Calculated properties

| Compound | Case | Theory | Remark | Bond dissociation energy at 0 K [eV] |
|---|---|---|---|---|
| GaBr3(C2H4) → GaBr3 + C2H4 (gas phase) | - | ωB97M-V//ωB97X-D3(BJ) | not checked against measurements | 0.41 |
| gas-phase dissociation Rh(NMe2) → Rh + NMe2 | - | r²SCAN-D4//ωB97X-D3(BJ) | not checked against measurements; a ground state's spin is unsure; an atom's spin-orbit lowering may be too small | 2.25 |
| the gas-phase dissociation RuO2Cl2 → RuOCl2 + O | - | CCSD(T)//ωB97X-D3(BJ) | not checked against measurements; some of this molecule's thresholds have a large triples correction; a ground state's spin is unsure; spin-contaminated | 3.92 |
| the gas-phase dissociation ReO2(NMe2) → ReO2 + NMe2 | - | B2GP-PLYP-D3(BJ)//ωB97X-D3(BJ) | not checked against measurements | 4.73 |
| the gas-phase dissociation CHBr3 → CBr3 + H | - | ωB97M-V//ωB97X-D3(BJ) | not checked against measurements | 3.98 |
| the gas-phase dissociation ZrCl2(OH) → ZrCl(OH) + Cl | - | ωB97M-V//ωB97X-D3(BJ) | not checked against measurements; a ground state's spin is unsure | 5.39 |
| gas-phase dissociation furan → C4H3O (SMILES [c]1ccoc1) + H | - | ωB97M-V//ωB97X-D3(BJ) | not checked against measurements | 5.17 |
| Rh(PF3)3 → Rh(PF3)2 + PF3 (gas phase) | - | ωB97M-V//ωB97X-D3(BJ) | not checked against measurements | 1.28 |
| gas-phase dissociation SiF4(thf) → SiF4 + THF | thf: tetrahydrofuran | PBE0-D3(BJ)//ωB97X-D3(BJ) | not checked against measurements | 0.21 |
| gas-phase dissociation WO2(OMe)2 → WO2(OMe) + OCH3 | - | B2GP-PLYP-D3(BJ)//ωB97X-D3(BJ) | not checked against measurements | 4.74 |
| BF(OH2) → BF + H2O (gas phase) | - | PBE0-D3(BJ)//ωB97X-D3(BJ) | not checked against measurements; the neutral has a lower form | 0.06 |
| removal of one chlorine atom from an isolated TiOCl2 molecule to leave TiOCl | - | r²SCAN-D4//ωB97X-D3(BJ) | not checked against measurements | 4.77 |